Simulation summary

According to r2SCAN+U, Sr₄Ca₄Mn₅Fe₃O₂₄ in P1, triclinic has a Mn–O nearest-neighbor distance of 1.88 Å, a Fe–O nearest-neighbor distance of 1.89 Å, a Ca–O nearest-neighbor distance of 2.39 Å and a Sr–O nearest-neighbor distance of 2.48 Å.
At the r2SCAN level, MgTiCo₂ in Fm3̄m, cubic shows a Mg–Co nearest-neighbor distance of 2.58 Å and a Ti–Co nearest-neighbor distance of 2.58 Å.
According to r2SCAN+U, LiV₂O₂F₃ in Cc, monoclinic has a Li–F nearest-neighbor distance of 1.79 Å and a V–O nearest-neighbor distance of 1.90 Å.
According to r2SCAN, LiBa3TcO6 in C2/c has a Tc–O nearest-neighbor distance of 1.95 Å, a Li–O nearest-neighbor distance of 2.16 Å and a Ba–O nearest-neighbor distance of 2.62 Å.
According to r2SCAN, MgAg₄ in Immm, orthorhombic has a nearest-neighbour Ag–Ag distance of 2.88 Å and a Mg–Ag nearest-neighbor distance of 2.89 Å.
According to r2SCAN, Rh₄Cu in I4/m, tetragonal has a Rh–Cu nearest-neighbor distance of 2.65 Å and a nearest-neighbour Rh–Rh distance of 2.65 Å.
At the r2SCAN level, La₃Ge₄Si₂ in C2/m, monoclinic shows a Ge–Si nearest-neighbor distance of 2.44 Å, a La–Si nearest-neighbor distance of 3.15 Å and a La–Ge nearest-neighbor distance of 3.16 Å.
According to r2SCAN, Ti₆C₃O₂N in C2/m, monoclinic has a Ti–C nearest-neighbor distance of 2.08 Å, a Ti–N nearest-neighbor distance of 2.12 Å and a Ti–O nearest-neighbor distance of 2.20 Å.